Within r2SCAN, Y2Pt4Ga3Al (P-4m2) is found to have an average Bader volume of Y of 15.4 Å^3, an average Bader volume of Pt of 25.6 Å^3, an average Bader volume of Ga of 14.0 Å^3 and an average Bader volume of Al of 7.0 Å^3.
Within r2SCAN + spin-orbit coupling, rhombohedral P2S8Sr3 (R-3c, #167) is found to have a valence-band spin splitting of 0.00 meV, a coefficient α of the SOC-induced valence-band spin splitting of 0.00 eV Å, a SOC-induced conduction-band spin splitting of 0.00 meV and a CB spin-splitting coefficient α of 0.00 eV Å.
Within r2SCAN, hexagonal MnRhSi (P-62m, #189) is found to have a mean Bader charge on manganese atoms of 0.85 e, a mean Bader charge on rhodium atoms of -1.01 e and a mean Bader charge on silicon atoms of 0.16 e.
tetragonal ClCuLaO7Ta2 (P4/mmm, #123) was studied in r2SCAN, where its E_hull equals 56 meV atom⁻¹, its cohesive energy per atom equals 6.52 eV per atom, its ρ equals 6.73 g/cc and its ΔH_f (incl. SOC) equals -2.779 eV per atom.
Within r2SCAN+rVV10 shifted to the HSE06 gap, triclinic C20H16N14Ni (P-1, #2) is found to have a long-wavelength refractive index of 1.76, a high-frequency dielectric constant ε_∞ of 3.10, an index of refraction at 589 nm of 1.80, a Δn (long-wavelength limit) of 0.110, a Δn at 589 nm of 0.113 and a ν_d of 30.
monoclinic PtTe5 (C2/m, #12) was studied in r2SCAN+rVV10 (remark: elastically unstable), where its single-crystal elastic constant C44 equals 21.9 GPa, its single-crystal elastic constant C55 equals 21.6 GPa, its single-crystal elastic constant C66 equals 8.5 GPa, its single-crystal elastic constant C15 equals -32.9 GPa, its single-crystal elastic constant C25 equals 3.1 GPa and its single-crystal elastic constant C35 equals -2.3 GPa.
Within r2SCAN+rVV10, orthorhombic Bi3In3La2 (Pmmm, #47) is found to have an imaginary part of the interband dielectric function at 0.5 eV of 111, an imaginary part of the interband dielectric function at 0.75 eV of 79, an imaginary part of the interband dielectric function at 1 eV of 51, an imaginary part of the interband dielectric function at 1.25 eV of 36, an imaginary part of the interband dielectric function at 1.5 eV of 23 and an imaginary part of the interband dielectric function at 2 eV of 17.
Within HSE06, hexagonal CaO13Si3Y4 (P63, #173) is found to have a theoretical E_g^dir of 6.44 eV and a theoretical electronic band gap E_g with SOC included of 6.44 eV.
orthorhombic HfScY (Cmcm, #63) was studied in r2SCAN, where its lightness (L*) equals 78, its CIELAB red-green coordinate a* equals 0.00, its b* (CIELAB color) equals -2 and its C*_ab equals 2.
tetragonal LaMg8Ni4 (I4/mmm, #139) was studied in r2SCAN, where its magnitude of C_Q(Ni) equals 12.3 MHz and its highest Ni NQR frequency equals 6.50 MHz.
CoC34O4 (R-3m) was studied in r2SCAN+rVV10 shifted to the HSE06 gap, where its long-wavelength refractive index equals 2.38, its high-frequency dielectric constant ε_∞ equals 5.67, its index of refraction at 589 nm equals 2.74, its Δn (long-wavelength limit) equals 0.027, its Δn at 589 nm equals 0.044 and its direct absorption onset at α = 1 μm⁻¹ equals 1.92 eV.
La3CoGa3Ge2 (P-62m) was studied in r2SCAN, where its mean Bader charge on lanthanum atoms equals 1.38 e, its mean Bader charge on cobalt atoms equals -0.62 e, its mean Bader charge on gallium atoms equals -0.29 e and its mean Bader charge on germanium atoms equals -1.31 e.